Simulation summary

Task: estimate the r2SCAN+rVV10 result for a Sn_Ga center in gallium antimonide-I.
Answer: Q_Bader(Sn), q = +1 0.38 e

Q: What does r2SCAN give for a Sn_P center in zinc-blende boron phosphide in F-43m?
A: The Q_Bader(Sn), q = 0 is 0.77 e and the Q_Bader(Sn), q = -1 is 0.76 e.

Task: estimate the r2SCAN result for a Sn_Zr center in tetragonal zirconium dioxide (remark: this charge state isn't settled).
Answer: Q_Bader(Sn), q = +2 2.58 e

Q: What does r2SCAN+rVV10 give for Sn on As's site in zinc-blende InAs in F-43m?
A: The Q_Bader(Sn), q = -1 is -0.30 e.

Q: What does r2SCAN+rVV10 give for a Sn_W center in 2H-tungsten diselenide (remark: this charge state isn't settled)?
A: The Q_Bader(Sn), q = 0 is 1.33 e.

Q: What does r2SCAN give for a Sn_Pb center in antiferroelectric PZO (lattice site 4g, 4 bonds to O averaging 2.50 Å)?
A: The Q_Bader(Sn), q = +2 is 2.39 e, the Q_Bader(Sn), q = 0 is 1.39 e and the Q_Bader(Sn), q = -2 is 1.22 e.

Task: estimate the r2SCAN result for a Sn_Hf center in t-hafnia (remark: this charge state isn't settled).
Answer: Q_Bader(Sn), q = +2 2.58 e

Task: estimate the r2SCAN+rVV10 result for a top Sn atom (originally bonded to 5 O) carrying 3 acac (the surface has 3 H on its O atoms) on bare rutile-phase SnO2(110) slab (1.29 nm² supercell) (remark: a state may be metastable; crowded by its periodic images; sensitive to the slab's thickness).
Answer: Bader charge of the Sn atom 2.66 e, overall QTAIM (Bader) charge of the ligands -2.02 e, Sn atom outward displacement 1.98 Å, minimum Sn-surface bond length 2.05 Å and residual coordination number of the Sn atom to the surface 3

Task: estimate the r2SCAN+rVV10 result for a Sn_Se center in wurtzite cadmium selenide in P63mc.
Answer: Q_Bader(Sn), q = +4 0.92 e, Q_Bader(Sn), q = +2 0.70 e, Q_Bader(Sn), q = +1 0.01 e, Q_Bader(Sn), q = 0 -0.12 e and Q_Bader(Sn), q = -1 -0.21 e

Q: What does r2SCAN give for a Sn_Ga center in CuAu-I Ga0.5Al0.5As (chemically ordered alloy)?
A: The Q_Bader(Sn), q = +1 is 0.87 e.